First-principles data

r2SCAN meta-GGA predicts that cubic cesium chromium nitride CsCrN2 (Fd-3m, no. 227) has a theoretical energy gap of 0.00 eV.
r2SCAN+rVV10 gives the (110) face of orthorhombic holmium aluminum sulfide Ho3AlS6 (Cmc2_1, no. 36) a γ_surf of 0.79 J/m².
HSE06 hybrid DFT gives chalcopyrite As2CdSi a theoretical energy gap of 1.52 eV. Experiment gives it a band gap of 1.55 eV (chalcopyrite).
r2SCAN meta-GGA gives tetragonal CaZnBi2 intermetallic (I4/mmm, no. 139) a compression modulus of 39 GPa.
r2SCAN+rVV10 gives orthorhombic cesium zinc zirconium selenide Cs2ZnZrSe4 (Fddd, no. 70) a compression modulus of 17 GPa.
HSE06 hybrid DFT predicts that rhombohedral OPYZn (R-3m, no. 166) (temperature: 300) has a κph at 300 K along the most thermally conductive direction, from the BTE at the HSE06 level of 8.68 W/mK, a mean phonon thermal conductivity κph at 300 K for isotopically pure material (Boltzmann transport, HSE06) of 7.92 W/mK, a relative contribution of four-phonon processes to the scattering of heat-carrying modes at 300 K, from the Boltzmann transport equation with HSE06 of 6.4 %, a Λ50 at 300 K (phonon BTE, HSE06) of 58.2 nm, a lattice thermal conductivity along the a axis at 300 K from the Boltzmann transport equation with HSE06 of 8.68 W/mK and a HSE06 phonon thermal conductivity in the b direction at 300 K from Boltzmann transport theory of 8.68 W/mK.
r2SCAN+U predicts that rhombohedral manganese tungsten oxide Mn3WO6 (R-3, no. 148) has a theoretical Kane energy at the minimum direct band gap of 0.00 eV, a theoretical absorption onset offset E_onset − Eg of 0.24 eV, a refractive-index anisotropy at 589 nm of 0.230 and a real part of the complex refractive index at 589 nm of 2.86.
Boltzmann equation in r2SCAN predicts that tetragonal strontium copper oxide SrCu2O2 (I4_1/amd, no. 141) has an off-diagonal fraction κOD/κL at 300 K (BTE, r2SCAN) of 13.31 %, a ratio of largest to smallest principal lattice thermal conductivity at 300 K from the phonon Boltzmann equation at the r²SCAN level of 1.09, a lattice thermal conductivity along the least conductive direction at 300 K (BTE, r2SCAN) of 2.45 W/mK, a r2SCAN BTE mode-averaged phonon linewidth normalized by frequency at 300 K of 5.58 % and an average lattice thermal conductivity at 300 K (r2SCAN) of 2.52 W/mK.
r2SCAN+D4 predicts that laitakarite (Bi4SSe2) has a shear modulus μ of 17 GPa and a Young's modulus of elasticity of 44 GPa.
phonons at Γ and the response to a field (r2SCAN+rVV10) gives tetragonal cadmium gallium selenide Cd5Ga2Se8 (I-4m2, no. 119) an ε_static as supplied to AMSET of 10.4 and a ħω_po of 21 meV.
r2SCAN meta-GGA predicts that LuCo3Be2 (P6/mmm) has a plasma frequency anisotropy ωp,mid/ωp,max along the principal axes of 0.55, a flat-surface solar absorptance of 35 %, a visible light transmission (VLT) at 10 nm film thickness of 24 %, a plasmonic figure of merit −ε′/ε″ at 633 nm of 0.37, a R(633 nm) of 64 % and a reflectivity difference ΔR between polarisations at λ = 633 nm of 7 points.
HSE06 hybrid DFT gives orthorhombic tin telluride SnTe (Pnma, no. 62) a theoretical smallest direct gap of 0.72 eV. In the lab, SnTe (NaCl type, Fm-3m) shows a band gap of 0.18 eV (at L).